DFT results

Formula & Theory & Energy referenced to the starting point [eV] \\
\hline
Si: the Si(001) surface with 6 F added, structure 3ceef3 & PBEsol & -3.08 \\